Q: What does r2SCAN give for rhombohedral MgHg2Zn2Te5 in R3m (R3m atomic arrangement with 36% mixed pairs)?
A: The effective mass of electrons is 0.06 mₑ.

Task: estimate the PBEsol result for trigonal Pb4ZnSe4Te in P3m1.
Answer: effective mass of electrons 0.22 mₑ

Q: What does MN15-L give for orthorhombic YHfNO2 in I212121?
A: The effective mass of electrons is 0.57 mₑ.

Task: estimate the HSE06+D3(BJ) result for triclinic C7H7ClO4 in P-1 (at 0.5 GPa).
Answer: effective mass of electrons 5.48 mₑ

Task: estimate the LDA result for Au2MoO4 in Fd-3m.
Answer: effective mass of electrons 1.36 mₑ

Q: What does LDA give for Ga3AlSe3S in P3m1 (remark: doubtful)?
A: The effective mass of electrons is 0.15 mₑ.

Task: estimate the r2SCAN result for orthorhombic LaYAl2O6 in Imm2 (at 3 GPa).
Answer: effective mass of electrons 0.75 mₑ

Q: What does PBEsol give for tetragonal NaCdPS4 in I-4?
A: The effective mass of electrons is 0.41 mₑ.

Q: What does r2SCAN give for pyrochlore-type In2Si2O7 ((001) biaxial strain, ε = +2%)?
A: The effective mass of electrons is 0.29 mₑ.

Task: estimate the r2SCAN+D3(BJ) result for C18H16Cl2N4Pd in P-1 (at 1 GPa) (remark: doubtful).
Answer: effective mass of electrons 7.86 mₑ

Task: estimate the rSCAN result for monoclinic LiIn2S3I in Cm.
Answer: effective mass of electrons 0.29 mₑ

Task: estimate the HSE06+D3 result for rhombohedral CH6BF4N3 in R3m.
Answer: effective mass of electrons 2.11 mₑ